Within transition-state theory on PBEsol with r²SCAN+rVV10's prefactor, an isolated Pd adatom on clean m-HfO<sub>2</sub>(-111) (remark: the same calculation in r2SCAN+rVV10 missed its lab check on barriers) is found to have a single-path hopping rate in the most favourable direction at 25 °C of 42 s⁻¹, a single-path hopping rate in the most favourable direction at 100 °C of 6600 s⁻¹, a single-path hopping rate in the most favourable direction at 250 °C of 2.1e+06 s⁻¹ and a single-path hopping rate in the most favourable direction at 400 °C of 5.2e+07 s⁻¹.
The 15 O atoms (those within 4 Å of the defect) at an O vacancy holding one H (charge -1; as H on metal; the missing O was bonded to 2 In and 1 Zn; nearest metals In at 1.8 Å, In at 1.9 Å, Zn at 2.2 Å, Ga at 2.8 Å and Ga at 3.0 Å) in InGaZnO<sub>4</sub> with an amorphous structure was studied in r2SCAN (remark: not checked against measurements; a learned potential made the glass; the structure isn't a minimum in HSE06; it may ionize in a larger cell; metals trap two of the electrons, and in HSE06 such forms are almost never as stable as charge +1; without the cell's charged background, about 0.2 eV higher per unit of positive charge), where its average defect-induced change in the initial-state O 1s binding energy of the same atoms equals -0.10 eV.
Within r2SCAN, Be on Si's site at the 90° Shockley partial in Si (space group Fd-3m) (Burgers vector 1/6⟨112⟩, line along ⟨110⟩, glide plane (111), core structure: glide set, with the double-period reconstruction, one defect per 15.4 Å of line) (remark: not checked against measurements) is found to have a charge transition level ε(0/-1) at the dislocation core, relative to the bulk VBM of 0.24 eV, a charge transition level ε(0/-1) in the bulk, relative to the VBM of 0.10 eV and a charge transition level ε(-1/-2) in the bulk, relative to the VBM of 0.29 eV.
Within r2SCAN, an O atom (bonded to 4 In; 2.95 Å from the defect) at an O vacancy with one H 3.4 Å away (charge -1; as H on metal; the missing O was bonded to 2 In, 1 Ga and 1 Zn; the metals nearest to the vacant site are In at 1.9 Å, In at 1.9 Å, In at 2.5 Å, Zn at 2.5 Å and Ga at 3.3 Å) in amorphous multicomponent oxide with In, Ga and Zn cations in a mole ratio of 3:1:1 (remark: such values missed their lab check; a learned potential made the glass; metals trap two of the electrons, and in HSE06 such forms are almost never as stable as charge +1) is found to have a ¹⁷O quadrupole coupling constant (C_Q) of 1.54 MHz and a η<sub>Q</sub> of 0.54.
Si–N bond cleavage by F⁻ in the silicon nitride cluster model Si(NH<sub>2</sub>)<sub>3</sub>-NH<sub>2</sub> in aqueous solution (associative attack at 1 molar etchant, with 6 more water molecules included explicitly) was studied in r²SCAN-D4/SMD//B3LYP-D4 (remark: this method missed its lab check), where its Gibbs free energy change from the separated reactants to the product complex at 25 °C equals -46.2 kJ mol⁻¹.
An O atom (bonded to 1 Ga and 3 Zn; 3.57 Å from the defect) at an O vacancy holding one H (charge -1; as H on metal; the missing O was bonded to 1 Ga and 3 Zn; nearest metals Zn at 1.7 Å, Zn at 1.9 Å, Ga at 2.2 Å, Zn at 2.6 Å and Ga at 3.2 Å) in a-Ga-Zn-O (cation ratio Ga:Zn = 1:1) was studied in HSE06 on r²SCAN geometries (remark: such values missed their lab check; a learned potential made the glass; metals trap two of the electrons), where its ¹⁷O quadrupole coupling constant (C_Q) equals 4.34 MHz.
A Zn atom (bonded to 4 O; 3.60 Å from the defect) at an O vacancy (charge 0; the missing O was bonded to 2 Ga and 1 Zn; nearest metals Ga at 1.0 Å, Ga at 2.0 Å, Zn at 2.4 Å, Zn at 3.1 Å and Zn at 3.6 Å) in amorphous multicomponent oxide with In, Ga and Zn cations in a mole ratio of 1:3:6 was studied in LAK on r²SCAN geometries (remark: such values missed their lab check; a learned potential made the glass; the sign means little, as η is near 1), where its QCC C_Q for Zn-67 equals 16.6 MHz.
Within rev-vdW-DF2, an ordered monolayer of the thiol C8H18S (R-SH → RS* + H*, R = octyl, H* on a surface anion) on clean hexagonal La<sub>2</sub>O<sub>3</sub>(0001) slab (surface density 4.99 molecules per nm², 2 in each cell) (remark: this kind of calculation missed its lab check; includes a rearrangement of the surface) is found to have a molecular layer thickness, taken as the vertical distance from the uncoated surface's top atom to the layer's top atom, H not counted of 11.5 Å.
Within r²SCAN on PBEsol geometries, cobalt atoms randomly occupying ruthenium lattice sites in hexagonal Ru (space group P6<sub>3</sub>/mmc) (concentration of 3.1 per 100 lattice sites, magnetic moments initialized parallel) (remark: this functional tends to overestimate metals' moments) is found to have a mean absolute local magnetic moment of 0.06 μB and a maximum absolute atomic magnetic moment of 1.59 μB.
Within RPBE//r²SCAN+rVV10, the reaction HF(g) → HF(surface, split or whole) on anatase TiO<sub>2</sub>(001) bearing 4.7 terminal OH groups per nm², after uptake of 6.2 HF per nm² (periodic surface cell, 1.28 nm² in area) (remark: not checked against measurements; a rebuilt layer, which a real surface needn't reach) is found to have a mean reaction energy between 4.7 nm⁻² and this coverage of -0.41 eV.
A B atom (in B2H5; bonded to 4 H and B) of the adsorbed product of the step B2H6 → H* + B2H5* (B2H6 dissociates at its B-H bond) on adsorbate-free Mo (110) facet (coverage 0.89 × 10¹⁴ cm⁻²) was studied in PBEsol ΔSCF on r²SCAN+rVV10 geometries (remark: not checked against measurements; the product may have lower forms), where its B 1s binding energy shift with respect to B bound to 4 H and another B in gaseous B<sub>2</sub>H<sub>6</sub> (adsorbate-free surface's work function added) equals -3.55 eV.
Cl loss from adsorbed NiCl<sub>2</sub> to give NiCl* and Cl* on the Al/Ni termination of NiAl(110) in the presence of preadsorbed Ni (22.4 atoms nm⁻²) (slab area 0.94 × 10⁻¹⁴ cm² per cell) was studied in r²SCAN+rVV10//rev-vdW-DF2 (remark: the same calculation in rev-vdW-DF2 missed its lab check on clean surfaces' barriers; the surface itself rearranges; may include the slab's own magnetism; the layer rearranges into a higher form than its reference, and a lower one may exist; an adsorbed state may be short-lived; the saddle has no imaginary mode on a rigid slab; the program warned about an electronic state; the saddle is mainly another motion than the bond's breaking), where its activation barrier relative to the adsorbed reactant equals 0.00 eV.
Within HSE06-D3(BJ)//r²SCAN+rVV10, the etch step (*Ge)GeF3 + HCl(g) → *GeH + GeClF3(g) (HCl breaking the last Ge-Ge back bond; once the site has reacted with 2 HF) on Ge(111) with a monolayer of H (one on each outermost Ge atom) (simulation box with 1.25 nm² in-plane area) (remark: r2SCAN+rVV10 missed its lab check on barriers; its electronic state is in doubt; may include the relief of strain in an etched pit) is found to have a backward activation energy E<sub>a</sub>,b (adsorbed products as reference) of 2.15 eV.
antipolar orthorhombic HfO<sub>2</sub> (space group Pbca) with an anion-site N fraction of 3.12% and a compensating O-site vacancy fraction of 1.56% (sharing the in-plane lattice of the polar phase's (001) film at -2% biaxial strain, in the orientation where its own energy is lowest, Hf<sub>32</sub>O<sub>61</sub>N<sub>2</sub> computational cell) was studied in r²SCAN+rVV10 (remark: not checked against measurements), where its shortest edge length of the pseudo-cubic unit cell equals 4.919 Å, its median of the three pseudocubic lattice parameters equals 5.123 Å and its largest of the three pseudocubic cell lengths equals 5.231 Å.
A Zn atom (bonded to 4 O; 3.65 Å from the defect) at interstitial H (charge -1; as H on metal; nearest metals Zn at 1.7 Å, Zn at 1.8 Å, Zn at 1.9 Å, Zn at 2.6 Å and Zn at 3.3 Å) in amorphous Ga-Zn oxide (Ga:Zn = 1:2) was studied in HSE06 on r²SCAN geometries (remark: such values missed their lab check; a learned potential made the glass; usually not the lowest form at this charge), where its QCC C_Q for Zn-67 equals 24.1 MHz.
Within HSE06//r²SCAN+rVV10, initially bare 4H-SiC(11-20), after adsorbing 18.6 Cl per nm² (1.07 nm² cell) (remark: a rebuilt layer, which a real surface needn't reach; r2SCAN+rVV10 missed its lab check on level shifts) is found to have an E<sub>VBM</sub> − E<sub>vac</sub> for the upper half of the slab of -5.50 eV and a lowest unoccupied state in the upper half of the slab, referenced to the vacuum level of -3.90 eV.
Within r²SCAN ΔSCF on r²SCAN+rVV10 geometries, a C atom (bonded to 2 H, C and Al, and to Zr of the surface) of intact adsorbed AlEt3 on hydroxylated (-111) face of monoclinic-phase ZrO<sub>2</sub> bearing 4.5 bridging OH groups per square nanometer (coverage 0.75 × 10¹⁴ cm⁻²) (remark: not checked against measurements; a bond of the surface opens) is found to have a ΔE<sub>B</sub>(C 1s) with C bonded to 2 H, C and Al in gas-phase AlEt3 as zero of -1.22 eV, an initial-state C 1s CLS referenced to C bonded to 2 H, C and Al in AlEt3 vapor of 0.19 eV and a ΔBE_FS of C 1s relative to C bonded to 2 H, C and Al in gaseous TEAl of -1.41 eV.
Within PBE0-D3(BJ) on r²SCAN+rVV10 geometries, the reaction Hf-N + H2 → Hf-H + H-N of one molecule with one Hf-N bond in amorphous Hf2Si2O5N2 (at one 2.01 Å bond picked for a low transition state, with the attacked Hf bonded to 3 O and 2 N, and the leaving N to 4 Hf at angles of 96°, 103° and 151° to the bond) (remark: not checked against measurements; a learned potential made the glass; the search is unsure in glasses with a metal) is found to have an energy of the molecular precursor state relative to the gas-phase molecule plus the empty glass of 0.02 eV.
the Ti-terminated C49 TiSi2(010) / 7 atomic planes of Ta-terminated rock-salt TaN(111) / Ti-terminated C49 TiSi2(010) junction (stack listed bottom to top, 8:12:8 surface unit cells, maximum strain 2.9%, twist between close-packed rows of successive crystals 11° then 11°) was studied in LAK + Landauer transport (remark: the same calculation in r2SCAN missed its lab check on sharp joins of pure metals; an idealized interface; may not be converged), where its specific resistance equals 14.8 fΩ m², its mean electron reflection probability equals 76.6 % and its area-normalized Landauer conductance equals 0.05186 ×10¹⁵ S/m².
An O atom (bonded to 4 In; 2.72 Å from the defect) at interstitial H (charge -1; as H on metal; nearest metals In at 2.1 Å, In at 2.2 Å, In at 2.4 Å, In at 2.5 Å and In at 3.2 Å) in In<sub>2</sub>O<sub>3</sub> with an amorphous structure was studied in LAK on r²SCAN geometries (remark: such values missed their lab check; a learned potential made the glass; usually not the lowest form at this charge; includes a lasting rearrangement of the glass), where its ¹⁷O quadrupole coupling constant (C_Q) equals 1.81 MHz.
Within LAK on r²SCAN geometries, a Ga atom (bonded to 4 O; 3.86 Å from the defect) at interstitial H (charge -1; as H on metal; nearest metals Ga at 1.6 Å, In at 2.1 Å, Ga at 3.0 Å, Ga at 3.0 Å and Ga at 3.3 Å) in a-In-Ga-O (cation ratio In:Ga = 1:5) (remark: such values missed their lab check; a learned potential made the glass; usually not the lowest form at this charge) is found to have a C_Q (e²qQ/h) of ⁷¹Ga of 10.2 MHz.
P on Si's site next to Si on Hf's site in HfSiO4 (space group I41/amd) (charge 0, spin 1/2, about C1 symmetry, nucleus: P with 4 O at 1.50 to 1.57 Å, part of the defect, 3.39 Å from the atom with the most spin) was studied in PBEsol on HSE06 geometries, where its net spin within the atom's Voronoi cell equals 0.003 electrons.
Within r²SCAN+rVV10//rev-vdW-DF2, the CH<sub>3</sub>CCH<sub>3</sub>–MoSi<sub>2</sub>(110) adsorption system (tetragonal substrate, molybdenum/silicon surface termination) (remark: the same calculation in rev-vdW-DF2 missed its lab check) is found to have a reaction energy of formation from gaseous CH<sub>4</sub> and gaseous H<sub>2</sub> of 1.99 eV.
Within HSE06, the P interstitial in hexagonal GaN (neutral charge state with 1 unpaired electron) (remark: from a small supercell, whose images affect the defect strongly) is found to have an on-site IFC of P (softest axis) of 3.5 eV/Å², a middle eigenvalue of the on-site force-constant matrix of P of 30.5 eV/Å² and an on-site spring constant k<sub>max</sub> of phosphorus in the direction of greatest stiffness of 46.4 eV/Å².